Simulation summary

compound	case	functional	d(W–Cl) at the TS (bond cleaved) [Å]	lower bound on the imaginary vibrational wavenumber of the transition state [cm⁻¹]
bare Al(111)	reaction WCl5 → WCl4* + Cl* (dissociative adsorption), 1.10 nm² cell	r2SCAN+rVV10	3.41	66